1. amorphous InGaZnO₄, Zn atom (bonded to 4 O; 3.64 Å from the defect) at an O vacancy holding two H (charge 0; as two H on metals; the missing O was bonded to 3 In and 1 Zn; nearest metals Zn at 1.9 Å, In at 2.2 Å, In at 2.2 Å, In at 2.3 Å and Zn at 3.0 Å): DFT-r2SCAN (remark: such values missed their lab check; a learned potential made the glass) zinc-67 quadrupolar coupling C_Q 48.6 MHz, quadrupolar asymmetry parameter η_Q 0.21
2. wurtzite AlN with Sc on 41.7% of the cation sites, (0001) film at +1% biaxial strain, one quasi-random Al28Sc20N48 cell: r2SCAN+rVV10 (remark: this method missed its lab check) basal-plane high-frequency permittivity ε_∞,11, 3 ∥ c 5.17, high-frequency dielectric constant parallel to the c axis 5.47
3. bare (001)-oriented C54 TiSi₂ compared to amorphous HfO₂ having 6.7 OH sites per square nanometer, initial uptake of MoO2Cl2 after the inhibitor butanal (100 Pa; a full layer wherever it stays), partial pressure of the precursor: 10 Pa: transition-state theory on rev-vdW-DF2//r2SCAN+rVV10 (no better than guessing on published processes) (remark: this method missed its lab check on sticking probabilities; first steps on ideal surfaces, not a film's selectivity; one patch of a glass that a learned potential made; the slab has a lower form; this approach missed its lab check on selectivity; uptake on HfO2 is rough) log10(rate on TiSi₂(001) / rate on HfO₂) at 250 °C 0.0
4. the gas-phase dissociative ionization e⁻ + Nb(NtBu)F3 → Nb(NtBu)F2 + F⁺ + 2 e⁻: ωB97M-V//ωB97X-D3(BJ) (remark: not checked against measurements) reaction threshold energy from thermochemistry at 0 K 23.58 eV
5. gaseous Mo(OMe)3⁺, singlet, cation of: trimethoxomolybdenum: ωB97M-V//ωB97X-D3(BJ) (remark: a ground state's spin is unsure) triplet energy relative to the singlet (without ZPE) 0.22 eV
6. t-Hf₀.₅Zr₀.₅O₂:Gd (P42/nmc) with 6.25% Gd on the cation sublattice and 1.56% charge-compensating V_O on the O sublattice, in-plane lattice fixed to the polar phase's (001) plane at -3% biaxial strain, most stable orientation of this phase, one Hf₁₅Zr₁₅Gd₂O₆₃ special quasirandom structure: r2SCAN+rVV10 (remark: this method missed its lab check) relative energy with respect to the ferroelectric Pca2_1 film -13.1 meV per formula unit
7. a free-standing (110) film of 12 cation layers cut from cubic (Fm-3m) ZrO2, bare, held to its symmetry: one-shot HSE06 on r2SCAN+rVV10 orbitals and geometries (remark: not checked against measurements; keeps its phase only while its symmetry is held; the k-mesh can miss a band edge) EA (bulk band edge, mean of both faces) 1.25 eV
8. N₂* → 2 N* on Si-terminated tetragonal MoSi₂(112): harmonic transition-state theory on RPBE//rev-vdW-DF2 (remark: the surface itself rearranges) log10(k_1/s⁻¹), forward step, T = 200 °C -7.6, log10(k_1/s⁻¹), forward step, T = 300 °C -4.7, log10(k_1/s⁻¹), forward step, T = 400 °C -2.7, log10(k_rev/s⁻¹) at 300 °C, per site at unit coverages -10.5, log10 of the reaction probability per incident gas molecule at 300 °C -18.5
9. amorphous In-Ga-Zn oxide (In:Ga:Zn = 1:1:4), Zn atom (neighbours O at 1.89, 1.91 and 1.92 Å; nearest metal Zn at 2.85 Å; 2.32 Å from the defect) at an O vacancy (charge +2; the missing O was bonded to 1 In, 1 Ga and 1 Zn; nearest metals In at 2.2 Å, Zn at 2.3 Å, Ga at 2.8 Å, Zn at 3.1 Å and Zn at 3.4 Å): HSE06 ΔSCF on r2SCAN geometries (remark: not checked against measurements; a learned potential made the glass; without the cell's charged background, about 0.2 eV higher per unit of positive charge) ΔE_B(Zn 2p) with respect to the pristine-film Zn average 0.93 eV
10. e + NiCl₂(pyridine) → NiCl(pyridine) + Cl⁻ (dissociative attachment, gas phase), py: pyridine: r2SCAN-D4//ωB97X-D3(BJ) (remark: not checked against measurements) reaction threshold energy from thermochemistry at 0 K -0.03 eV
11. LuRhIn (space group Pnma), r2SCAN structure, axes b < a < c: r2SCAN + Boltzmann transport with a constant mean free path (remark: this method missed its lab check; so anisotropic that a polycrystal's value can lie far from the mean) ordinary Hall coefficient R_0 at 295 K in a weak field parallel to a (negative for electron-like carriers) 4.31 ×10⁻¹⁰ m³/C, 295 K ordinary Hall coeff. (low field, B along b, − for electrons, + for holes) 2.38 ×10⁻¹⁰ m³/C, ordinary part of the weak-field Hall coefficient at 295 K for H//c (R_H < 0 if electron-like) 2.45 ×10⁻¹⁰ m³/C, ordinary ⟨R_H⟩ (295 K, B → 0, orientation average) 3.05 ×10⁻¹⁰ m³/C
12. the reaction C2H4* → CH2CH* + H* on Co/Si-terminated CoSi(100): RPBE//rev-vdW-DF2 forward barrier E_a,fwd, referenced to the adsorbed reactant 1.17 eV, transition-state energy referenced to the vapor-phase reactant 0.48 eV
13. cubic TiN (space group Fm3̄m, no. 225), close-packed A-type step (square microfacet) on the N-terminated (111) surface, unreconstructed monolayer-high step on vicinal (113) with 4.3 Å wide terraces, second most favorable edge termination in PBEsol at the midpoint of the chemical potential range, 3-fold Ti as its least coordinated atom, N-deficient by 1.3 atoms per step repeat compared with bulk plus terraces: LDA on rescaled PBEsol geometries (remark: the same calculation in r2SCAN+rVV10 missed its lab check; the unreconstructed terrace may be unstable against steps) ledge energy per edge period with μ at the mean of its pure-element bounds -370 meV, formation energy per unit length of step edge (chemical potentials centered between the pure-element bounds) -125.1 meV/Å, formation energy per step period at the chemical potential of elemental titanium -3274 meV, formation energy per step period at the chemical potential of elemental nitrogen 2534 meV
14. BEt3 adsorbed on hydroxylated α-Al2O3(0001), with 15.3 bridging OH per nm², associative (non-dissociative) adsorption at 0.73 nm⁻²: HSE06-D3//r2SCAN+rVV10 (remark: not checked against measurements) ΔE_ads (negative means binding) -0.80 eV
15. orthorhombic PdSi (space group Pnma, no. 62), Si_Pd-V_Pd pair: DFT-PBEsol (remark: the same calculation in r2SCAN missed its lab check on diffusion in compounds; a lower path may exist) a-axis diffusion barrier 2.27 eV, total activation enthalpy of diffusion along [100], ΔH_f + ΔH_m, at stoichiometry and 300 °C 4.66 eV, migration energy along the b axis 1.43 eV, activation energy Q for diffusion ∥ b, defect formation energy plus migration barrier, stoichiometric compound at 300 °C 3.82 eV, c-axis migration barrier 2.27 eV, activation energy for diffusion along c (formation + migration), stoichiometric crystal at 300 °C 4.66 eV
16. bare (110) face of tungsten, N,N-dimethylaniline adsorbed, surface cell area 1.13 nm²: transition-state theory on optB88-vdW//r2SCAN+rVV10 (remark: not checked against measurements) Arrhenius E_des for intact molecular desorption at 250 °C 3.02 eV, base-10 logarithm of the rate constant for desorption of the intact molecule in s⁻¹ at 150 °C -15.5, base-10 logarithm of the rate constant for desorption of the intact molecule in s⁻¹ at 250 °C -8.6, base-10 logarithm of the rate constant for desorption of the intact molecule in s⁻¹ at 350 °C -3.9, base-10 logarithm of the rate constant for desorption of the intact molecule in s⁻¹ at 450 °C -0.6
17. freestanding (112)-oriented tetragonal HfO₂ (P42/nmc) thin film with a thickness of 8 cation layers, hkl in the 3.6 × 3.6 × 5.2 Å cell setting, 2 H₂O/36 Å² adsorbed on each face: r2SCAN+rVV10 (remark: not checked against measurements; it may have no barrier to the lower form; sensitive to the arrangement of H; only metastable) magnitude of the vacuum-level offset between the two faces 0.00 eV, shift in bulk-based ionization potential from the bare-slab value (averaged over both surfaces) 0.24 eV
18. YNiC2 (space group Amm2), r2SCAN structure, axes a < b < c: LAK + Boltzmann transport with a constant mean free path (remark: the same calculation in r2SCAN missed its lab check; the lattice has imaginary phonons at 295 K in one or more functionals; a component's sign depends on the scattering that is assumed; so anisotropic that a polycrystal's value can lie far from the mean) ordinary Hall coefficient R_0 at 295 K in a weak field parallel to a (negative for electron-like carriers) 18.2 ×10⁻¹⁰ m³/C, 295 K ordinary Hall coeff. (low field, B along b, − for electrons, + for holes) -2.25 ×10⁻¹⁰ m³/C, ordinary part of the weak-field Hall coefficient at 295 K for H//c (R_H < 0 if electron-like) -0.861 ×10⁻¹⁰ m³/C, ordinary ⟨R_H⟩ (295 K, B → 0, orientation average) 5.04 ×10⁻¹⁰ m³/C
19. gaseous P(NCO)3, name: tris(isocyanato)phosphine: ωB97M-V without VV10//ωB97X-D3(BJ) permanent dipole moment 0.65 D
20. methylated amorphous SiO2 (a model of SiOCH), with 2.8 Si-CH3 and 1.4 OH per nm², reaction C-H* + RuO4 → C-(RuO4·H)* at a full inhibitor layer of acetic acid (bound by AcOH + OH* → C2H3O2* + H2O; 0.7 per nm²), 1.45 nm² cell: HSE06-D3(BJ)//r2SCAN+rVV10 (remark: not checked against measurements; one patch of a glass that a learned potential made; the slab may have a lower form) transition-state level, with the zero of energy at the separated reactants 0.60 eV, activation energy from the adsorbed state 1.27 eV, transition-state energy difference between the inhibited and uninhibited surfaces (inhibited − uninhibited, each at its best site) 0.00 eV, reaction energy to the adsorbed products, relative to the separated reactants -1.75 eV
21. penetration of atomic fluorine into the silicon-terminated (111) surface of CoSi₂, 2.0 F atoms/nm², from the lowest-energy site within 2.58 Å below the surface to the lowest-energy site at a depth of 2.58–5.16 Å: r2SCAN+rVV10 + harmonic transition-state theory on rescaled rev-vdW-DF2 geometries and vibrations (remark: not checked against measurements; the thin clean slab is slightly more stable with its upper planes slid) common logarithm of the first-order rate constant (s⁻¹) at 200 °C 5.8, common logarithm of the first-order rate constant (s⁻¹) at 300 °C 7.0, common logarithm of the first-order rate constant (s⁻¹) at 400 °C 7.8
22. F-43m InAs host with tellurium incorporated at 3.7% of the arsenic lattice positions (6.6×10²⁰ cm⁻³), non-SOC calculation, ordered array of charge-neutral dopants, undoped r2SCAN+rVV10 cell parameters: TASK on r2SCAN geometries (remark: not checked against measurements) theoretical undoped band-gap energy E_g0 0.654 eV
23. a-In-Ga-O (cation ratio In:Ga = 1:1), In atom (bonded to 5 O; 3.30 Å from the defect) at interstitial H (charge -1; as H on metal; nearest metals Ga at 1.6 Å, In at 1.8 Å, Ga at 3.3 Å, In at 3.3 Å and In at 3.5 Å): LAK on r2SCAN geometries (remark: such values missed their lab check, which had only other elements; a learned potential made the glass; usually not the lowest form at this charge; includes a lasting rearrangement of the glass) ¹¹⁵In nuclear quadrupole coupling constant (C_Q) 345 MHz
24. gas-phase ion-pair formation e⁻ + SiH3(OPh) → SiH3⁺ + OPh⁻ + e⁻: CCSD(T)//ωB97X-D3(BJ) (remark: not checked against measurements) reaction threshold energy from thermochemistry at 0 K 9.81 eV